rhombohedral Sn₃SeS₅ (R3), -2.25% strain applied along the [11-20] axis / r²SCAN+D3(BJ) (remark: without LO-TO splitting) / highest-frequency Γ mode without LO–TO splitting 343 1/cm
cubic intermetallic NbCd₃ (Pm-3m) / PET-OMAD-S (machine-learned potential) (remark: without LO-TO splitting) / highest-frequency Γ mode without LO–TO splitting 186 1/cm
tetragonal InGa₂Al₂As₅ (indium gallium aluminum arsenide) (I-4m2), +3% strain applied along the [110] axis / DFT (r2SCAN) (remark: without LO-TO splitting) / highest-frequency Γ mode without LO–TO splitting 376 1/cm
tetragonal intermetallic NiAu₄Li (P4/mmm) / DFT (PBEsol) (remark: without LO-TO splitting) / highest-frequency Γ mode without LO–TO splitting 391 1/cm
rhombohedral vanadium diboride (R-3m), +0.8% strain applied along the [0001] axis / hybrid DFT (HSE06) (remark: without LO-TO splitting) / highest-frequency Γ mode without LO–TO splitting 1001 1/cm
trigonal Sc₃As₂S (P-3m1), biaxially strained by +3.6% in the (0001) plane / hybrid DFT (HSE06) (remark: without LO-TO splitting) / highest-frequency Γ mode without LO–TO splitting 272 1/cm
tetragonal intermetallic MgAg₂Cu (I4/mmm) / DFT (PBEsol) (remark: without LO-TO splitting) / highest-frequency Γ mode without LO–TO splitting 271 1/cm
rhombohedral NaLuPo₂ (R-3m), +2.4% strain applied along the [11-20] axis / DFT (r2SCAN) (remark: without LO-TO splitting) / highest-frequency Γ mode without LO–TO splitting 146 1/cm